{"formula": "monoclinic aluminum selenide", "sg": "Cc, no. 9", "case": "N_{Se}, Wyckoff site 4a, x = 0.16, y = 0.08, z = 0.38", "xc": "r²SCAN+rVV10 with HSE06 band edges", "remark": "further charges may be stable", "PL FWHM (300 K, electron capture, initial charge 0) [eV]": 0.33}